Calculated properties

According to DFT (r2SCAN), Ba2MgSb2 [Cmc21] has a lowest optical phonon at the zone centre (negative if imaginary) of 50.36 cm⁻¹, a mean lattice thermal conductivity at 300 K of 1.631 W/(m K) and a mean lattice thermal conductivity at 300 K with a single isotope of each element of 1.639 W/(m K). At the N12 level, RbCaH2F [P4/mmm] (+1.6% uniaxial strain along [100], other dimensions held) shows a lowest optical phonon at the zone centre (negative if imaginary) of 59.46 cm⁻¹, a mean electronic relative permittivity of 2.737 and a long-wavelength refractive index (mean over directions) of 1.654. According to SevenNet-l3i5 (machine-learned potential), rhombohedral Cd2Hg3Te5 [R3m] has a lowest optical phonon at the zone centre (negative if imaginary) of 16.93 cm⁻¹. According to DFT (PBEsol), Co2Si [P-62m] has a lowest optical phonon at the zone centre (negative if imaginary) of 109.7 cm⁻¹. At the DFT (PBEsol) level, tetragonal In5PAs4 [I-4m2] shows a lowest optical phonon at the zone centre (negative if imaginary) of 42.56 cm⁻¹, a mean lattice thermal conductivity at 300 K of 19.97 W/(m K), a lattice thermal conductivity across the c axis at 300 K of 22.11 W/(m K) and a mean lattice thermal conductivity at 300 K with a single isotope of each element of 20.00 W/(m K). When InAs0.8P0.2 (alloy, F-43m) is measured, the thermal conductivity is 0.15 W/(cm K) (polycrystal, 300 K, melt-grown). At the DFT (PBEsol) level, tetragonal Ag2HgSiS4 [I-42m] shows a lowest optical phonon at the zone centre (negative if imaginary) of 25.28 cm⁻¹. At the hybrid DFT (HSE06) level, tetragonal MgTaCu2 [P4/mmm] (cell parameters taken from MgTaRu2) shows a lowest optical phonon at the zone centre (negative if imaginary) of 140.9 cm⁻¹. According to DFT (PBEsol), CaZn3SeTe3 [R3m] (-0.8% biaxial strain in the (0001) plane) has a lowest optical phonon at the zone centre (negative if imaginary) of 16.63 cm⁻¹, a mean electronic relative permittivity of 7.499 and a long-wavelength refractive index (mean over directions) of 2.738.